First-principles data

Calculations on the initial uptake of Hf(NO3)4 after the inhibitor acetic acid (100 Pa; a full layer wherever it stays) on clean (110) surface of tungsten in comparison with amorphous SiO$_2$ bearing 4.1 OH per square nanometer (p$_{precursor}$ = 10 Pa) with transition-state theory on r²SCAN+rVV10 (no better than guessing on published processes) (remark: this method missed its lab check on sticking probabilities; first steps on ideal surfaces, not a film's selectivity; one patch of a glass that a learned potential made; the slab has a lower form; this approach missed its lab check on selectivity; uptake on W(110) is rough) yield a log10[uptake rate on W(110) / uptake rate on SiO$_2$] at 250 °C of 8.7.